DFT results

[HSE06 on r²SCAN geometries] amorphous multicomponent oxide with In, Ga and Zn cations in a mole ratio of 4:2:3, In atom (bonded to 5 O; 3.87 Å from the defect) at an O vacancy holding one H (charge +1; as H on metal; the missing O was bonded to 2 In and 2 Zn; nearest metals Zn at 1.8 Å, Zn at 1.9 Å, In at 2.0 Å, In at 2.6 Å and In at 3.7 Å) (remark: such values missed their lab check, which had only other elements; a learned potential made the glass): quadrupole coupling C_Q of ¹¹⁵In = 226 MHz
[r²SCAN] InGaZnO4 (amorphous, quench rate = 3 K/ps), In atom (bonded to 5 O and 1 H; to 6 O without the defect; 2.04 Å from the defect) at an O vacancy holding two H (charge +2; as one H on metal and a hydroxyl; the missing O was bonded to 2 In and 1 Ga; nearest metals Ga at 1.9 Å, In at 2.0 Å, In at 2.3 Å, Ga at 3.3 Å and Zn at 3.6 Å) (remark: such values missed their lab check, which had only other elements; a learned potential made the glass; the sign means little, as η is near 1): quadrupole coupling C_Q of ¹¹⁵In = -156 MHz, field-gradient asymmetry η = 0.99
[r²SCAN] amorphous multicomponent oxide with In, Ga and Zn cations in a mole ratio of 3:1:2, In atom (bonded to 6 O; 3.45 Å from the defect) at interstitial H (charge -1; as a hydroxyl; nearest metals Zn at 2.3 Å, Zn at 2.5 Å, In at 2.6 Å, In at 2.6 Å and In at 2.9 Å) (remark: such values missed their lab check, which had only other elements; a learned potential made the glass; it may ionize in a larger cell; metals trap two of the electrons, and in HSE06 such forms are almost never as stable as charge +1): quadrupole coupling C_Q of ¹¹⁵In = -193 MHz, field-gradient asymmetry η = 0.56
[r²SCAN] amorphous In-Ga oxide (In:Ga = 3:1), In atom (bonded to 5 O at 2.04 to 2.57 Å), defect-free, quenched sample 4 (remark: such values missed their lab check, which had only other elements; a learned potential made the glass; the sign means little, as η is near 1): quadrupole coupling C_Q of ¹¹⁵In = 353 MHz, field-gradient asymmetry η = 0.97